DFT results

With r²SCAN+rVV10, we obtain for the reaction Si2H6(g) → Si2H5* + H* (dissociative adsorption; Si2H5 goes to the Si rest atom and H to the Si adatom) at an adatom and the nearest rest atom (bare Si and bare Si) on clean Si(111)-2×2 with adatoms (1.54 nm² cell) a TS distance between the two Si atoms that become bonded of 2.71 Å, a TS distance between the H and Si atoms that become bonded of 1.84 Å, a transition-state interatomic distance of the Si–H bond broken in the reaction of 1.69 Å and a lower bound on ν‡ (imaginary mode, absolute value) of 330 cm-1.

Calculations on the reaction SiH3CH3(g) → SiH2CH3* + H* (dissociative adsorption) at the two atoms of one dimer (bare Si and bare Si) on adsorbate-free Si(001)-2×1 with one Ge atom on the nearest crystallographically similar top site not bonded to the site (2.36 nm² surface cell) with r²SCAN+rVV10 yield a TS distance between the two Si atoms that become bonded of 2.79 Å, a TS distance between the H and Si atoms that become bonded of 1.59 Å, a transition-state interatomic distance of the Si–H bond broken in the reaction of 1.75 Å and a lower bound on ν‡ (imaginary mode, absolute value) of 146 cm-1.